At the HSE06-D3(BJ)//r2SCAN+rVV10 level, MoCl5 adsorbed on a full inhibitor layer of trimethoxy(phenyl)silane (bound by SiPh(OMe)3 + H* → SiC8H11O2* + CH4O; 2.1 per nm²), less one molecule per cell, on OH-terminated amorphous SiO$_2$ (4.1 OH nm⁻²) (1.45 nm² surface unit cell) (remark: not checked against measurements; one patch of a glass that a learned potential made; the reference layer relaxed to a lower form; the slab has a lower form) shows a non-dissociative adsorption energy (negative if bound) of -1.34 eV.